Calculated properties

HSE run on Ni₂AuCd [P4/mmm], +1% uniaxial strain along [100] (remark: without LO-TO splitting) finished: ω_max(Γ) = 216 cm-1
DFT-LDA run on As₄Se₃ [R3̄m], at 1.5 GPa finished: volume = 20.7 Å³ per atom